Calculated properties

Formula & Symmetry & System & Method & Remark & Result \\
\hline
MgZnSSe & #156 & biaxially strained by +2% in the (0001) plane, cell otherwise fixed & GGA-PBE & - & average nearest-neighbor distance 2.476 Å; minimum distance from Mg to its nearest neighbors 2.481 Å; maximum distance from Mg to its first-shell neighbors 2.616 Å \\
SnSi4C5 & #156 & +2.25% shear deformation between [1-100] and [11-20] & GGA-PBE & - & average nearest-neighbor distance 1.909 Å; minimum distance from C to its nearest neighbors 1.850 Å; maximum distance from C to its first-shell neighbors 2.067 Å \\
InGa2PAs2 & P3m1 & +3% uniaxial strain along [11-20], other dimensions held & GGA-PBE & - & average nearest-neighbor distance 2.507 Å; minimum distance from In to its nearest neighbors 2.591 Å; maximum distance from In to its first-shell neighbors 2.620 Å \\
thallium indium sulfide TlInS2 & #140 & at the lattice parameters of TlInSe2 & r²SCAN & - & average nearest-neighbor distance 2.754 Å; mean bond length between the S site and its 2 nearest neighbours 2.521 Å \\
PbZrCO & #156 & at the lattice parameters of PbGeCO & rev-vdW-DF2 & - & average nearest-neighbor distance 2.123 Å; mean bond length between the Zr site and its 4 nearest neighbours 2.079 Å \\
PdTeSe & C2/m & +1.5% uniaxial strain along [010], other dimensions held & GGA-PBE & - & average nearest-neighbor distance 2.614 Å; minimum distance from Pd to its nearest neighbors 2.573 Å; maximum distance from Pd to its first-shell neighbors 2.713 Å \\
lanthanum zinc silicide LaZn3Si2 & #191 & at the lattice parameters of LaAg3Si2 & GGA-PBEsol & - & average nearest-neighbor distance 2.725 Å; mean bond length between the Zn site and its 8 nearest neighbours 2.734 Å \\
WReO6 & - & sheet, -1% biaxial strain in its plane & GGA-PBEsol & doubtful & average nearest-neighbor distance 1.790 Å; minimum distance from O to its nearest neighbors 1.679 Å \\
nickel aluminum germanide Ni2AlGe & #225 & at the lattice parameters of Ni2MnGe & GGA-PBE & - & average nearest-neighbor distance 2.514 Å; mean bond length between the Al site and its 8 nearest neighbours 2.514 Å \\
SnSiGe2 & #12 & biaxially strained by +2% in the (001) plane, cell otherwise fixed & GGA-PBE & - & average nearest-neighbor distance 2.516 Å; minimum distance from Ge to its nearest neighbors 2.439 Å; maximum distance from Ge to its first-shell neighbors 2.712 Å \\
Ga3AlP2Sb2 & #25 & at the lattice parameters of Ga3AlAs2Sb2 & GGA-PBE & - & average nearest-neighbor distance 2.549 Å; mean bond length between the P site and its 4 nearest neighbours 2.507 Å \\
Tl3PBr6 & #225 & at the lattice parameters of Cs3PBr6 & GGA-PBE & - & average nearest-neighbor distance 3.033 Å; average distance from the Tl site to its first coordination shell 4.075 Å \\
AgNiAsBr & #160 & at the lattice parameters of AgNiAsCl & GGA-PBE & - & average nearest-neighbor distance 2.469 Å; mean bond length between the Br site and its 4 nearest neighbours 2.552 Å \\
GeSi4C5 & #82 & at the lattice parameters of SnSi4C5 & GGA-PBEsol & - & average nearest-neighbor distance 1.931 Å; mean bond length between the Ge site and its 4 nearest neighbours 2.011 Å \\
NbSSe & - & isolated sheet & GGA-PBEsol & - & average nearest-neighbor distance 2.499 Å; vertical height h between the lowest and highest atoms 3.221 Å; lattice parameter along the a axis 3.360 Å; mean bond length between the Nb site and its 6 nearest neighbours 2.523 Å \\
ZrVH3 & Cmcm & on the lattice of ZrCoH3 & GGA-PBEsol & - & average nearest-neighbor distance 1.791 Å; mean bond length between the V site and its 4 nearest neighbours 1.746 Å \\
cadmium manganese sulfide Cd2MnS3 & #44 & uniaxial strain ∥ [010]: +2.25%, transverse dimensions constant & GGA-PBEsol & - & average nearest-neighbor distance 2.443 Å; minimum distance from S to its nearest neighbors 2.391 Å; maximum distance from S to its first-shell neighbors 2.543 Å \\
tungsten molybdenum oxide WMoO6 & #103 & uniaxial strain ∥ [001]: +1.5%, transverse dimensions constant & GGA-PBEsol & - & average nearest-neighbor distance 1.815 Å; minimum distance from W to its nearest neighbors 1.761 Å; maximum distance from W to its first-shell neighbors 1.902 Å \\
calcium lanthanum germanide Ca3LaGe8 & #115 & biaxially strained by +1% in the (100) plane, cell otherwise fixed & r²SCAN & - & average nearest-neighbor distance 2.690 Å; minimum distance from Ca to its nearest neighbors 3.184 Å; maximum distance from Ca to its first-shell neighbors 3.450 Å \\
MgReSbBi & I4/mmm & on the lattice of LiReSbBi & GGA-PBEsol & - & average nearest-neighbor distance 2.865 Å; mean bond length between the Mg site and its 12 nearest neighbours 3.160 Å \\
indium aluminum arsenide In3Al2As5 & #44 & at the lattice parameters of In3Al2P5 & GGA-PBEsol & - & average nearest-neighbor distance 2.420 Å; mean bond length between the As site and its 4 nearest neighbours 2.472 Å \\
Mn6ZnGeC2 & #123 & +2.25% shear deformation between [100] and [001] & GGA-PBEsol & - & average nearest-neighbor distance 2.030 Å; minimum distance from Zn to its nearest neighbors 2.655 Å; maximum distance from Zn to its first-shell neighbors 2.777 Å \\
ZrSiS & P4/nmm & +1.6% uniaxial strain along [100], other dimensions held & GGA-PBE & - & average nearest-neighbor distance 2.632 Å; minimum distance from Si to its nearest neighbors 2.530 Å; maximum distance from Si to its first-shell neighbors 2.836 Å \\
In5Sb4As & #160 & at the lattice parameters of Ga5Sb4As & GGA-PBEsol & - & average nearest-neighbor distance 2.595 Å; mean bond length between the In site and its 4 nearest neighbours 2.612 Å \\
indium gallium aluminum oxide InGaAl2O6 & #146 & biaxially strained by +2% in the (0001) plane, cell otherwise fixed & GGA-PBE & - & average nearest-neighbor distance 1.965 Å; minimum distance from In to its nearest neighbors 2.129 Å; maximum distance from In to its first-shell neighbors 2.310 Å \\
NiAs-type SnCu & - & uniaxial strain ∥ [0001]: +1%, transverse dimensions constant & r²SCAN & - & average nearest-neighbor distance 2.616 Å; minimum distance from Cu to its nearest neighbors 2.527 Å; maximum distance from Cu to its first-shell neighbors 2.705 Å \\
GaSe & - & sheet, +1.6% uniaxial strain along a shortest lattice vector & GGA-PBEsol & - & average nearest-neighbor distance 2.455 Å; vertical height h between the lowest and highest atoms 4.790 Å; minimum distance from Se to its nearest neighbors 2.468 Å; maximum distance from Se to its first-shell neighbors 2.479 Å; in-plane transverse strain -0.403 % \\
magnesium oxide MgO & - & biaxially strained by -2.4% in the (001) plane, cell otherwise fixed & GGA-PBE & - & average nearest-neighbor distance 2.072 Å; minimum distance from Mg to its nearest neighbors 2.072 Å; maximum distance from Mg to its first-shell neighbors 2.123 Å \\
ZnSe2O5 & #15 & at the lattice parameters of CdSe2O5 & GGA-PBEsol & - & average nearest-neighbor distance 1.753 Å; mean bond length between the Zn site and its 6 nearest neighbours 2.194 Å \\
Zr4CN3 & #65 & uniaxial strain ∥ [001]: +2%, transverse dimensions constant & GGA-PBE & - & average nearest-neighbor distance 2.308 Å; minimum distance from Zr to its nearest neighbors 2.297 Å; maximum distance from Zr to its first-shell neighbors 2.350 Å \\
tetragonal BiFeO3 & - & at the lattice parameters of BiRuO3 & GGA-PBEsol & - & average nearest-neighbor distance 2.034 Å; mean bond length between the Fe site and its 6 nearest neighbours 1.992 Å \\
HgCd3S3Se & P3m1 & on the lattice of HgZn3S3Se & GGA-PBE & - & average nearest-neighbor distance 2.432 Å; mean bond length between the Cd site and its 4 nearest neighbours 2.450 Å \\